Computed values

Compound	System	Theory	Remark	Core-level Zr 3d5/2 binding-energy shift (relative to the substrate's own line) [eV]
bare monoclinic ZrO2(-111)	surface Zr atom (bonded to 6 O, and to Cl of the adsorbate; 1.4 Å below the adsorbate-free surface's top heavy atom; one of 3 alike) beside intact adsorbed Si2Cl6, coverage 0.75 per nm²	HSE06 ΔSCF on r²SCAN+rVV10 geometries	its lab check passed, but had no case like this; at best metastable, as a reacted form is lower; less sure for a transition metal in a compound	0.09